Simulation summary

Calculations on Al<sub>5</sub>P<sub>3</sub>Se<sub>3</sub> (Pmm2, no. 25) with LDA yield a hole mass (harmonic mean over directions) of 0.686 m_e.
With r2SCAN, we obtain for Pb3HgSe3Te (R3m) a hole mass (harmonic mean over directions) of 0.679 m_e.
Calculations on Sc<sub>2</sub>SSe<sub>2</sub> (C2/m, no. 12) with PBEsol yield a hole mass (harmonic mean over directions) of 0.358 m_e, a shear modulus (Hill average) of 37.86 GPa, a Young's modulus (Hill average) of 92.65 GPa, a Poisson's ratio (Hill average) of 0.224 and a longitudinal speed of sound in a polycrystal of 5.035 km/s.
With MGGAC, we obtain for Ca<sub>2</sub>Al<sub>2</sub>S<sub>2</sub>Se<sub>3</sub> (P-3m1, no. 164) a hole mass (harmonic mean over directions) of 0.755 m_e.
With MGGAC, we obtain for ZnGeN<sub>2</sub> (R-3m, no. 166) a hole mass (harmonic mean over directions) of 0.637 m_e.
Calculations on NbIrPb (F-43m) with PBEsol (remark: doubtful) yield a hole mass (harmonic mean over directions) of 0.701 m_e.
With r2SCAN, we obtain for Fr<sub>2</sub>RbBiH<sub>5</sub>F (I4mm, no. 107) (remark: doubtful) a hole mass (harmonic mean over directions) of 1.691 m_e.
Calculations on SnBrI<sub>3</sub> (P2<sub>1</sub>, no. 4) with LDA yield a hole mass (harmonic mean over directions) of 1.101 m_e, a shear modulus (Hill average) of 2.72 GPa, a Young's modulus (Hill average) of 7.31 GPa and a Poisson's ratio (Hill average) of 0.343.
With BLYP, we obtain for Cu<sub>2</sub>MgSiSeTe<sub>3</sub> (Cm, no. 8) a hole mass (harmonic mean over directions) of 0.274 m_e.
With r²SCAN+D3(BJ)-ATM, we obtain for Cs<sub>2</sub>ScInTe<sub>4</sub> (C2, no. 5) a hole mass (harmonic mean over directions) of 1.070 m_e.
With HSE06, we obtain for In<sub>2</sub>Ga<sub>4</sub>NP<sub>4</sub>As (P1, no. 1) a hole mass (harmonic mean over directions) of 0.257 m_e and an energy of mixing from In6NP4As and Ga6NP4As in the R3 structure of -6.404 meV/atom.
With r²SCAN+D3(BJ), we obtain for ordered PtSe<sub>0.75</sub>S<sub>1.25</sub> (Pm, no. 6) a hole mass (harmonic mean over directions) of 1.326 m_e, a shear modulus (Hill average) of 27.39 GPa, a Young's modulus (Hill average) of 69.00 GPa, a highest zone-centre vibration of the computed cell of 346.0 cm⁻¹, an energy of mixing from PtS2 and PtSe2 in the R-3m structure of 5.052 meV/atom and a Poisson's ratio (Hill average) of 0.260.
With PBEsol, we obtain for Cs<sub>2</sub>Na<sub>2</sub>OAt<sub>2</sub> (I4/mmm, no. 139) (remark: doubtful) a hole mass (harmonic mean over directions) of 1.458 m_e.
With TASK, we obtain for CsKTe (F-43m, no. 216) (remark: doubtful) a hole mass (harmonic mean over directions) of 3.045 m_e.
With r2SCAN, we obtain for Cs<sub>4</sub>H<sub>4</sub>SeS<sub>3</sub> (Cm, no. 8) (remark: doubtful) a hole mass (harmonic mean over directions) of 1.268 m_e.
Calculations on Au<sub>3</sub>Al<sub>2</sub>GaSe<sub>6</sub> (C2/m, no. 12) with PBEsol (remark: doubtful) yield a hole mass (harmonic mean over directions) of 0.476 m_e.
Calculations on LaHfNbO<sub>6</sub> (P-31c, no. 163) with PBEsol yield a hole mass (harmonic mean over directions) of 1.835 m_e, a shear modulus (Hill average) of 55.07 GPa, a Young's modulus (Hill average) of 146.1 GPa, an elastic constant C11 of 271.9 GPa and an elastic constant C12 of 140.0 GPa.
With r2SCAN, we obtain for Rb2Cs2ThO4 (C2/m) (remark: doubtful) a hole mass (harmonic mean over directions) of 2.303 m_e.
With HSE06+D3(BJ), we obtain for BSeF (P3m1, no. 156) (remark: doubtful) a hole mass (harmonic mean over directions) of 0.327 m_e.
Calculations on KLiCdO<sub>2</sub> (C2/m, no. 12) with r2SCAN (remark: doubtful) yield a hole mass (harmonic mean over directions) of 2.306 m_e.
Calculations on Rb2Hg2TeSe (C2/m) with PBEsol yield a hole mass (harmonic mean over directions) of 0.656 m_e.
With optPBE-vdW, we obtain for Ba<sub>3</sub>NP (P6<sub>3</sub>/mmc, no. 194) a hole mass (harmonic mean over directions) of 0.300 m_e.
Calculations on Cs<sub>4</sub>AuCl<sub>3</sub> (Pm-3m, no. 221) with LDA yield a hole mass (harmonic mean over directions) of 0.383 m_e, a shear modulus (Hill average) of 7.20 GPa, a Young's modulus (Hill average) of 19.05 GPa, an elastic constant C11 of 44.15 GPa, an elastic constant C12 of 4.84 GPa and an elastic constant C44 of 3.10 GPa.
Calculations on BiSbSe<sub>3</sub> (Pmn2<sub>1</sub>, no. 31) with BEEF-vdW yield a hole mass (harmonic mean over directions) of 0.658 m_e and an energy of mixing from Sb2Se3 and Bi2Se3 in the Pnma structure of 4.441 meV/atom.